First-principles data

formula & space group & method & result \\
\hline
SrLa17Sc6O36 (strontium lanthanum scandium oxide) & P1, no. 1 & hybrid DFT (HSE06) & density 5.54 g/cm³; energy above the convex hull of competing phases 56 meV/atom \\
Mg15CdTe8S8 & C2 & HSEsol & average volume per atom 27.2 A^3/atom \\